Computed values

At the r2SCAN+rVV10 level, CaY$_2$Te$_4$ [P2/m] shows a mass per unit volume of 5.06 g/cm³, a formation energy with respect to competing phases of 13 meV per atom and an E$_{coh}$ of 4.73 eV/atom.
According to r2SCAN's bands with HSE06's correction to the gap (without spin-orbit coupling), Zn$_{26}$SnO$_{27}$ [F$\bar{4}$3m] (temperature: 300, carriers: electrons, doping: 19) has a calculated band gap of the band structure used of 1.11 eV.
According to r2SCAN+rVV10, the (100) face of CaSbF$_5$ [Cmcm] has a surface formation energy of 0.6 J/m^2.
According to r2SCAN meta-GGA, SmCu2Sn2 [P4/nmm] has an elongation of the Wulff shape of 1.02, a Wulff shape flatness of 1, a relative area of the most exposed facet family in the Wulff construction of 27 %, a Wulff-averaged surface energy of 0.98 J/m^2, a formation energy at a particle size of 5 nm of -0.274 eV/atom and a Wulff shape sphericity Ψ of 0.98.
At the r2SCAN+rVV10 level, the (0001) surface of Sc2In2N [R-3m] shows a surface formation energy of 0.9 J/m^2.
According to r2SCAN+rVV10, LiPdSn2 [R3m] has an average volume per atom of 21 Å³/atom.
At the r2SCAN meta-GGA level, the (20$\bar{1}$) face of X2 phase YSO shows an ionization energy of 6.6 eV.
At the r2SCAN+rVV10 level, the (111) face of ScIr$_3$B [Pm$\bar{3}$m] shows a work function φ of 5.2 eV.
According to DFT (PBEsol), AuCd-type NbPt has an E$_f$ of -0.7 eV/atom.
At the r2SCAN meta-GGA level, the (01-12) surface of Au5In [R32] shows a work function φ of 4.7 eV.
At the r2SCAN meta-GGA level, the (111) face of Ta$_5$Mo$_4$Fe [P4/mmm] shows a surface formation energy of 3.0 J/m^2.
At the r2SCAN meta-GGA level, ZrTiCo$_4$ [F$\bar{4}$3m] shows a lowest antisite pair formation energy of -0.03 eV.
At the r2SCAN meta-GGA level, GdCrO3 [Pnma] shows an E$_f$ of -3.2 eV/atom.
According to r2SCAN meta-GGA, Nb$_2$Ir$_2$GeSi [P2$_1$/c] has an average volume per atom of 15 Å³/atom.
According to HSE06 hybrid DFT, RbInTe$_2$ [I4/mcm] has an E$_f$ of -0.8 eV/atom.
According to r2SCAN, against HSE06's band edges, interstitial sodium (Na$_{i}$) in pretulite (scandium phosphate) has an E$_C$ − E$_D$ of 0.96 eV and a deepest defect transition level, from the nearer of the VBM and CBM of 0.96 eV.